At the DFT (PBEsol) level, NbCrSe2 in P-6m2, #187 (+2% (10-10) biaxial strain) (remark: not the ground state; doubtful) shows a DOS near E_F (about ±0.2 eV) of 0.426 states/eV per atom, an average Fermi velocity of 3.208 10⁵ m/s, a largest single-site spin moment (m_max) of 3.498 μB and a strain-induced change in total energy of 11.06 meV atom⁻¹. According to DFT (PBE), MgZnSe2 in P3m1, #156 (uniaxial strain ε = -0.5% along [1-100]) (remark: without LO-TO splitting) has a highest optical phonon frequency at Γ of 283 1/cm.